amorphous Sn25.2In9.8O65 / r2SCAN+rVV10 (remark: a learned potential made the glass; this method failed its lab check; its conductivities tend to be low) / thermal conductivity at 600 K from Allen-Feldman theory: 0.932 W/(m K)
amorphous GaGeSeS (atomic ratio Ga:Ge:Se:S = 23:10:54:13) / r2SCAN+rVV10 (remark: a learned potential made the glass; this method failed its lab check; its conductivities tend to be low) / thermal conductivity at 100 K from Allen-Feldman theory: 0.158 W/(m K) / thermal conductivity at 150 K from Allen-Feldman theory: 0.170 W/(m K) / thermal conductivity at 200 K from Allen-Feldman theory: 0.175 W/(m K) / thermal conductivity at 250 K from Allen-Feldman theory: 0.178 W/(m K) / thermal conductivity at 400 K from Allen-Feldman theory: 0.182 W/(m K) / thermal conductivity at 500 K from Allen-Feldman theory: 0.182 W/(m K)
amorphous GaAsSe (atomic ratio Ga:As:Se = 20:44:36) / r2SCAN+rVV10 (remark: a learned potential made the glass; this method failed its lab check; its conductivities tend to be low) / thermal conductivity at 600 K from Allen-Feldman theory: 0.177 W/(m K)
amorphous GeSbSe (atomic ratio Ge:Sb:Se = 36:26:38) / r2SCAN+rVV10 (remark: a learned potential made the glass; this method failed its lab check; its conductivities tend to be low) / thermal conductivity at 100 K from Allen-Feldman theory: 0.157 W/(m K) / thermal conductivity at 150 K from Allen-Feldman theory: 0.166 W/(m K) / thermal conductivity at 200 K from Allen-Feldman theory: 0.169 W/(m K) / thermal conductivity at 250 K from Allen-Feldman theory: 0.171 W/(m K) / thermal conductivity at 400 K from Allen-Feldman theory: 0.173 W/(m K) / thermal conductivity at 500 K from Allen-Feldman theory: 0.174 W/(m K)
amorphous Ge44Se56 / r2SCAN+rVV10 (remark: a learned potential made the glass; this method failed its lab check; its conductivities tend to be low) / thermal conductivity at 100 K from Allen-Feldman theory: 0.163 W/(m K) / thermal conductivity at 150 K from Allen-Feldman theory: 0.175 W/(m K) / thermal conductivity at 200 K from Allen-Feldman theory: 0.180 W/(m K) / thermal conductivity at 250 K from Allen-Feldman theory: 0.183 W/(m K) / thermal conductivity at 400 K from Allen-Feldman theory: 0.186 W/(m K) / thermal conductivity at 500 K from Allen-Feldman theory: 0.187 W/(m K)
amorphous Si79Al21 oxynitride with 70% N / r2SCAN+rVV10 (remark: a learned potential made the glass; this method failed its lab check; its conductivities tend to be low) / thermal conductivity at 100 K from Allen-Feldman theory: 0.479 W/(m K) / thermal conductivity at 150 K from Allen-Feldman theory: 0.769 W/(m K) / thermal conductivity at 200 K from Allen-Feldman theory: 0.993 W/(m K) / thermal conductivity at 250 K from Allen-Feldman theory: 1.16 W/(m K) / thermal conductivity at 400 K from Allen-Feldman theory: 1.46 W/(m K) / thermal conductivity at 500 K from Allen-Feldman theory: 1.56 W/(m K)
amorphous GeSbSe (atomic ratio Ge:Sb:Se = 50:11:39) / r2SCAN+rVV10 (remark: a learned potential made the glass; this method failed its lab check; its conductivities tend to be low) / thermal conductivity at 600 K from Allen-Feldman theory: 0.207 W/(m K)
amorphous GeSeS (atomic ratio Ge:Se:S = 36:14:50) / r2SCAN+rVV10 (remark: a learned potential made the glass; this method failed its lab check; its conductivities tend to be low) / thermal conductivity at 100 K from Allen-Feldman theory: 0.170 W/(m K) / thermal conductivity at 150 K from Allen-Feldman theory: 0.190 W/(m K) / thermal conductivity at 200 K from Allen-Feldman theory: 0.201 W/(m K) / thermal conductivity at 250 K from Allen-Feldman theory: 0.207 W/(m K) / thermal conductivity at 400 K from Allen-Feldman theory: 0.215 W/(m K) / thermal conductivity at 500 K from Allen-Feldman theory: 0.217 W/(m K)
amorphous La15.3Al14.6Ge8.4O61.7 / r2SCAN+rVV10 (remark: a learned potential made the glass; this method failed its lab check; its conductivities tend to be low) / thermal conductivity at 600 K from Allen-Feldman theory: 0.806 W/(m K)
amorphous Ge35Sb31Se25S9 / r2SCAN+rVV10 (remark: a learned potential made the glass; this method failed its lab check; its conductivities tend to be low) / thermal conductivity at 600 K from Allen-Feldman theory: 0.176 W/(m K)
amorphous Si31.7Sr2.4O65.9 / r2SCAN+rVV10 (remark: a learned potential made the glass; the cells have voids; this method failed its lab check; its conductivities tend to be low) / thermal conductivity at 600 K from Allen-Feldman theory: 1.04 W/(m K)
amorphous Nb22.5Ti7.1O70.4 / r2SCAN+rVV10 (remark: a learned potential made the glass; this method failed its lab check; its conductivities tend to be low) / thermal conductivity at 600 K from Allen-Feldman theory: 0.989 W/(m K)